First-principles data

## MnRh5In4 in P4/mmm, (1 1 0) slab, 4.5 Å thin film
HSE03 results
remark: doubtful
work function Φ: 4.4 eV

## AuSb in Fm-3m, (1 1 0) slab, 8.0 Å thin film
LDA results
work function Φ: 5.0 eV

## Pt4NiCu5, (100) surface slab, slab thickness of about 13 Å, indexed in the ordered cell, Cu atoms nearest the surface replaced with Ru
HSE06 results
remark: doubtful
work function Φ: 4.5 eV

## V11Fe in Immm, (0 0 1) slab, 6.2 Å thin film
r²SCAN+rVV10 results
work function Φ: 5.0 eV

## Au2In6Sn in P-3m1, (10-10) surface, 16.1 Å film
r2SCAN results
work function Φ: 4.2 eV

## Sr2PtIn6 in P-3m1, (10-10) surface, 11.2 Å film
r2SCAN results
work function Φ: 3.1 eV

## Zr3NbN3 in Cmcm, (1 1 0) slab, 12.6 Å thin film
WC results
work function Φ: 3.2 eV

## MgY2S3, (100) surface slab, ≈8-Å-thick layer, film plane {110} in the underlying cubic frame, outermost Y exchanged for Dy
PBEsol results
work function Φ: 3.0 eV